Simulation summary

We ran PET-OMat-S (machine-learned potential) on Zr5TiIr2 [P-4m2] (remark: doubtful: the cell and its end members may not have kept one structure) and found that its mixing enthalpy with respect to Pm-3n Ti3Ir and Pm-3n Zr3Ir is 23.09 meV/atom.